NiSi2 (nickel disilicide), [11-2]-oriented open step edge on the (111) face, fluorite structure, unreconstructed, terrace ending in a whole Si-Ni-Si layer, one layer high, from the vicinal (132) surface with terraces 7.6 Å wide, third lowest-energy edge termination in PBEsol at midway chemical potentials, whose least coordinated atom is Ni with 4 neighbours, with 1 fewer Si atom per period than the crystal and its terraces would have
functional: r2SCAN+rVV10 on rescaled PBEsol geometries
remark: this method missed its lab check
E_step per period (μ halfway between the pure-element limits): 1358 meV
E_step per unit length (μ midway between the pure-element limits): 206.3 meV/Å
formation energy per step period at the chemical potential of elemental nickel: 1087 meV
formation energy per step period at the chemical potential of elemental silicon: 1630 meV

bare Cu(111), full inhibitor layer of 1,3-dimethylimidazol-2-ylidene (bound by IMe → C5H7N2* + ½ H2), 1.48 nm² cell, 3.4 molecules per nm²
functional: rev-vdW-DF2//r2SCAN+rVV10
remark: r2SCAN+rVV10 missed its lab check on layers' densities and losses
mean ΔE_r per molecule: -0.72 eV
reaction energy for re-adsorption of the most weakly bound molecule: -0.32 eV

Co(CO) adsorbed on Al/Co-terminated CoAl(110)
functional: optB88-vdW//rev-vdW-DF2
remark: the same calculation in rev-vdW-DF2 missed its lab check
E_f (vs. Co(s), CH4(g), H2O(g), H2(g)): 1.85 eV

gaseous NbF, name: niobium monofluoride
functional: r2SCAN-D4//ωB97X-D3(BJ)
remark: the triplet is spin-contaminated, so the true gap may differ much
E_el(S = 1) − E_el(S = 2): 0.64 eV

gaseous MoCl4(NEt2)⁺, cation of: tetrachloro(diethylamido)molybdenum
functional: ωB97M-V//ωB97X-D3(BJ)
remark: the ion is at best metastable
2S+1 (ground state): 1

AlMe2(OiPr) adsorbed on a free monolayer of MoS2, coverage 0.72 per nm², intact
functional: r2SCAN+rVV10
slab deformation energy: 0.01 eV
molecular deformation energy on adsorption: 0.13 eV
interaction energy of the deformed adsorbate and surface: -0.82 eV
E_c^nl contribution to E_ads: -0.48 eV

amorphous 1:1:2 indium-gallium-zinc oxide, Zn atom (bonded to 4 O; 3.41 Å from the defect) at an O vacancy holding two H (charge +2; as one H on metal and a hydroxyl; the missing O was bonded to 3 In and 1 Zn; nearest metals Zn at 1.9 Å, In at 2.0 Å, In at 2.3 Å, In at 2.9 Å and Zn at 3.7 Å)
functional: r2SCAN
remark: such values missed their lab check; a learned potential made the glass
⁶⁷Zn NQCC (C_Q): -12.7 MHz
asymmetry parameter of the nuclear quadrupole interaction: 0.21

amorphous 1:1:4 indium-gallium-zinc oxide, O atom (bonded to 1 In, 1 Ga and 2 Zn; to 1 Ga and 3 Zn without the defect; 2.83 Å from the defect) at an O vacancy (charge 0; the missing O was bonded to 2 Ga and 1 Zn; nearest metals Ga at 1.4 Å, Ga at 1.6 Å, Zn at 1.7 Å, Ga at 3.1 Å and Ga at 3.5 Å)
functional: r2SCAN
remark: such values missed their lab check; a learned potential made the glass
C_Q (e²qQ/h) of ¹⁷O: 3.25 MHz
asymmetry parameter of the nuclear quadrupole interaction: 0.36

(3-aminopropyl)triethoxysilane adsorbed on TiN(111), with a full layer of O in the places of the next N, coverage 0.68 per nm², intact
functional: vdW-DF2
remark: an idealized termination; a bond of the surface opens
shortest N(adsorbate)-Ti(surface) bond length: 2.15 Å

solid Mo(C5H5)(CF3)(CO)3 (CF3 has SMILES F[C-](F)F), molecular crystal, space group P1, 1 formula unit per primitive cell
functional: rev-vdW-DF2
remark: this method missed its lab check on differences between like compounds
zero-point energy change on sublimation: -2.5 kJ mol⁻¹

adsorbate-free monoclinic HfO2(-111) surface, ordered monolayer of the thiol C11H22S (R-SH → RS* + H*, R = undec-10-enyl, H* on a surface anion), 2.29 molecules per nm², 1 per cell
functional: rev-vdW-DF2
remark: this kind of calculation missed its lab check; such tilts were far too large
inclination of the molecular tails to the surface normal: 68 degrees

decomposition of surface-bound RuO2 to surface-bound RuO and oxygen adatom on Ru(0001)
functional: r2SCAN+rVV10//rev-vdW-DF2
remark: the same calculation in rev-vdW-DF2 missed its lab check
transition-state energy relative to the adsorbed reactant: 0.19 eV
saddle-point energy with respect to the gaseous reactant: -5.32 eV

S substituting for Si at the tetragonal MoSi2(110)/Ta-terminated WC-type TaN(0001) coincidence interface, most stable site, one solute atom per 0.71 nm², matched at 4:9 surface cells, rotated by 0.1°, TaN strained by 2.8% and 2.5%
functional: r2SCAN
remark: an idealized interface, with no sites tried inside the TaN
closest S-Ta separation at the solute atom: 2.44 Å
closest S-Mo separation at the solute atom: 2.45 Å
closest S-Si separation at the solute atom: 2.58 Å
Bader charge of the S solute: -1.08 e
V_Voronoi of the S solute: 13.6 Å3

In-Zn-O in the amorphous phase (In:Zn at. ratio 2:1), O atom (bonded to 2 In and 2 Zn; 3.46 Å from the defect) at interstitial H (charge -1; as a hydroxyl; nearest metals Zn at 2.2 Å, In at 2.6 Å, Zn at 2.9 Å, In at 3.1 Å and In at 3.1 Å)
functional: r2SCAN
remark: not checked against measurements; a learned potential made the glass; the structure isn't a minimum in HSE06; it may ionize in a larger cell; metals trap two of the electrons, and in HSE06 such forms are almost never as stable as charge +1; includes a lasting rearrangement of the glass; without the cell's charged background, about 0.2 eV higher per unit of positive charge; with the core hole its sign may differ
ΔE_B(O 1s, initial state) with respect to the pristine-film O average: 0.27 eV
initial-state oxygen 1s core-electron binding energy minus that of the same atom without the defect: 0.19 eV

dissociation of adsorbed N(CH3)3 into adsorbed CH3N(CH2)CH3 and H on the Al/Rh-terminated RhAl(110) surface
functional: optB88-vdW//rev-vdW-DF2
remark: the same calculation in rev-vdW-DF2 missed its lab check
transition-state energy relative to the adsorbed reactant: 0.93 eV
saddle-point energy with respect to the gaseous reactant: -0.19 eV

amorphous In-Ga-Zn oxide (In:Ga:Zn = 2:3:1), O atom (bonded to 2 In and 1 Ga; 2.56 Å from the defect) at an O vacancy holding one H (charge +1; as H on metal; the missing O was bonded to 1 In and 2 Ga; nearest metals Ga at 2.0 Å, In at 2.0 Å, Ga at 2.4 Å, Ga at 3.5 Å and Zn at 3.5 Å)
functional: r2SCAN
remark: such values missed their lab check; a learned potential made the glass
C_Q (e²qQ/h) of ¹⁷O: 4.69 MHz
asymmetry parameter of the nuclear quadrupole interaction: 0.43